Calculated properties

GaEt3 adsorbed on AlN(0001), with NH2 on three in four of the top Al atoms and NH3 on the rest, coverage 1.00 × 10¹⁴ cm⁻², molecular state by r2SCAN+rVV10 (remark: not checked against measurements; the slab has an unscreened polarization field) => binding energy to the surface (negative if bound) -0.92 eV